DFT results

[r2SCAN] GdCoSnH2 (space group P63/mmc): μ_Gd = 6.98 μB, μ_Co = 0.43 μB
[r2SCAN] Li5PS4Cl2 (space group Amm2): electric field gradient V_zz at P = 0.30 ×10²¹ V/m², quadrupole asymmetry parameter for phosphorus = 0.28, electric field gradient V_zz at Cl = 1.68 ×10²¹ V/m², quadrupole asymmetry parameter for chlorine = 0.53, absolute value of the nuclear quadrupole coupling constant of chlorine = 3.32 MHz, highest NQR transition frequency for Cl = 1.73 MHz
[r2SCAN+rVV10] RbZnSbCl6 (space group P312): energy offset between the first and second valence bands = 1.11 eV
[r2SCAN] GaRuF6 (space group R-3): slope of E_g versus pressure = -9.4 meV/GPa, calculated derivative of the band gap with respect to ln V = 0.42 eV, calculated direct-gap volume deformation potential a_V = 0.39 eV, slope of ln(magnetic moment) vs. ln(volume) = 0.13, bulk modulus (K) = 44.4 GPa
[r2SCAN] Cs2AsOF5 (space group I4mm): electron effective mass for density of states calculations = 0.82 m_0, effective density of states for electrons at T = 300 K = 1.9e+19 per cm³, energy difference between the first and second conduction bands = 2.99 eV, effective mass of a hole (m*_h) = 4.5 m_0, valence-band density-of-states effective mass = 16 m_0, valence-band effective DOS at 300 K = 1.6e+21 per cm³
[HSE06] Rb2H2Cl3F (space group Fmm2): calculated minimum direct band gap = 6.16 eV, calculated band-gap energy (incl. SOC) = 6.16 eV
[r2SCAN] Hf5Bi (space group Cmmm): average Bader volume of Hf = 20.8 Å³, average Bader volume of Bi = 30.9 Å³
[r2SCAN] VCo2Ni (space group P4/mmm): quadrupole asymmetry parameter for nickel = 0.00, absolute value of the nuclear quadrupole coupling constant of nickel = 6.16 MHz, highest NQR transition frequency for Ni = 3.08 MHz
[r2SCAN+rVV10] OsNF3 (space group Cmcm): average Bader volume of Os = 10.4 Å³, average Bader volume of N = 11.5 Å³, average Bader volume of F = 12.2 Å³
[r2SCAN] NpCu2Ge2 (space group I4/mmm): electron occupation of the 4s subshell per germanium atom = 1.3, mean energy of the filled germanium 4s states measured from the Fermi level = -9.24 eV, electron occupation of the 4p subshell per germanium atom = 3.1, mean energy of the filled germanium 4p states measured from the Fermi level = -3.44 eV
[r2SCAN] SrY3Al8 (space group P3m1): elastic modulus c11 = 154 GPa, elastic modulus c12 = 33.6 GPa, elastic modulus c13 = 45.2 GPa, elastic modulus c33 = 115 GPa, elastic modulus c44 = 59.0 GPa, elastic modulus c14 = -0.1 GPa
[r2SCAN+rVV10] RbHg2F (space group Cmcm): minimum rubidium–fluorine bond distance d_min = 2.71 Å, Hg–Hg nearest-neighbor distance = 3.16 Å
[r2SCAN] Mg5Pt (space group Cmcm): hyperbolic window width = 0.00 eV, average interband ε₂ between 800 and 2500 nm = 55
[r2SCAN+rVV10] Tl2InNpI6 (space group R3): formation energy per atom = -0.9 eV/atom
[HSE06] Ca2PdF6 (space group Cmce): calculated band gap = 3.8 eV
[r2SCAN] Fe2IrZn (space group P4/mmm): mean Bader charge on iron atoms = 0.44 e, mean Bader charge on iridium atoms = -1.12 e, mean Bader charge on zinc atoms = 0.24 e
[r2SCAN] TaCrIr2 (space group I4/mmm): magnetic moment per atom = 0.0 μB per atom
[HSE06] LaMn2SiN (space group Cmcm): calculated minimum direct band gap = 0.14 eV
[r2SCAN] TlSc(BO3)2 (space group R-3): energy above the convex hull = 0.0 meV/atom, cohesive energy per atom = 6.05 eV/atom, crystallographic density D_x = 5.67 g/cc, heat of formation with spin-orbit effects included = -2.486 eV/atom
[r2SCAN+U] CoPtTeO6 (space group P42nm): slope of E_g versus pressure = 20.5 meV/GPa, calculated derivative of the band gap with respect to ln V = -4.27 eV, calculated direct-gap volume deformation potential a_V = -4.33 eV, slope of ln(magnetic moment) vs. ln(volume) = 0.05, bulk modulus (K) = 209 GPa
[r2SCAN+rVV10] Rb2PbRhCl8 (space group P-1): electron band mass = 3.10 m_0
[r2SCAN+rVV10] K3InAs2 (space group Ibam): formation energy per atom = -0.6 eV/atom
[r2SCAN] La2Zn2Al (space group Cmmm): electron occupation of the 3p subshell per aluminum atom = 2.3, mean energy of the filled aluminum 3p states measured from the Fermi level = -1.45 eV
[r2SCAN] WNi6Ir (space group Fmmm): ρλ along the worst axis = 16.3 ×10⁻¹⁶ Ω m²
[r2SCAN shifted to the HSE06 gap] LiLuCu2F8 (space group I422): refractive index n (λ → ∞) = 1.52, ε_inf = 2.30, n(589 nm) = 1.53, optical birefringence (λ → ∞) = 0.032, Δn at 589 nm = 0.035, Abbe number V_d = 81
[r2SCAN] Zr2NbIr9 (space group P4/mmm): Zr 4d partial density of states at the Fermi level per eV per Zr atom = 0.19, Nb 4d partial density of states at the Fermi level per eV per Nb atom = 0.23, Ir 5d partial density of states at the Fermi level per eV per Ir atom = 0.50
[r2SCAN+rVV10] Rb3TlS3 (space group C2/m): electron band mass = 0.41 m_0
[r2SCAN] D03 V3Al: volume = 14 Å3/atom
[r2SCAN] LiScPdIn (space group F-43m): ħω_p = 4.13 eV, v_F,rms = 3.99 ×10⁵ m/s, interconnect figure of merit ρλ = 12.2 ×10⁻¹⁶ Ω m²
[r2SCAN] Ga7Sn (space group I4/mmm): Im ε_inter at ħω = 3 eV = 5.6, Im ε_inter at ħω = 5 eV = 1.1
[r2SCAN] ordered Ba0.5Sr0.5Sn3 (space group R-3m): R at λ = 450 nm = 68 %, R at λ = 550 nm = 66 %, R at λ = 633 nm = 66 %, R at λ = 650 nm = 66 %
[r2SCAN shifted to the HSE06 gap] Li2AcInO4 (space group I-42m): threshold energy for direct absorption of 1 per micrometer = 4.26 eV, calculated absorption threshold measured from the band-gap energy = 0.02 eV, threshold energy for direct absorption of 10 per micrometer = 4.89 eV, α_direct at λ = 589 nm = 0.00 per μm, limiting efficiency of a 0.5-micrometre-thick solar cell based on the direct absorption spectrum = 0.0 %